Computed values

When HNEt2 adsorbed on α-quartz SiO2(0001) with 9.7 geminal silanols per nm² (associative (non-dissociative) adsorption at 0.70 nm⁻²) is calculated with rev-vdW-DF2//r²SCAN+rVV10 (remark: the same calculation in r2SCAN+rVV10 missed its lab check; at best metastable, as a reacted form is lower in r2SCAN+rVV10), the ΔE_ads (negative means binding) is -0.77 eV.